Calculated properties

crystal; symmetry; functional; energy of mixing from In2Ga2P3As and Al2Ga2P3As in the Fmm2 structure [meV/atom]
AlInGa₂P₃As; Cm; LAK; -0.574